Q: What does r²SCAN+rVV10 give for LiCsSe (space group P4/nmm)?
A: The volume is 28.3 Å³/atom.

Q: What does r²SCAN+rVV10 give for Na3AmSb2 (space group P-3m1)?
A: The volume is 27.1 Å³/atom.